Simulation summary

1. MgNi4Al8 [I4/mmm]: DFT-r2SCAN net magnetization 0.00 Bohr magnetons per atom
2. Ni15Zn4Sb (nickel zinc antimonide) [P4/mmm, no. 123]: DFT-r2SCAN (remark: the magnetic order is undecided) net magnetization 0.00 Bohr magnetons per atom
3. C5N4 [I-43m]: DFT-HSE06 net magnetization 0.00 Bohr magnetons per atom
4. wurtzite BeTe: DFT-HSE06 net magnetization 0.00 Bohr magnetons per atom
5. MoO2 [Pnma]: r²SCAN+U net magnetization 0.67 Bohr magnetons per atom
6. Cd5Ga2Se8 (cadmium gallium selenide) [I-4m2, no. 119]: r²SCAN+rVV10 net magnetization 0.00 Bohr magnetons per atom
7. Sr2TmTaO6 (strontium thulium tantalum oxide) [P2_1/c, no. 14]: DFT-HSE06 (remark: 4f moments left out) net magnetization 0.00 Bohr magnetons per atom
8. Nb5Al2C3 (niobium aluminum carbide) [R-3m, no. 166]: optB88-vdW net magnetization 0.00 Bohr magnetons per atom
9. V3S [P42/nbc]: DFT-r2SCAN net magnetization 0.00 Bohr magnetons per atom
10. LuZrSb [I4/mmm]: DFT-r2SCAN (remark: the magnetic order is undecided) net magnetization 0.04 Bohr magnetons per atom
11. Ge3As2O9 [P6_3/m, no. 176]: DFT-r2SCAN net magnetization 0.00 Bohr magnetons per atom
12. Ta2Mo intermetallic [I4/mmm, no. 139]: DFT-r2SCAN net magnetization 0.00 Bohr magnetons per atom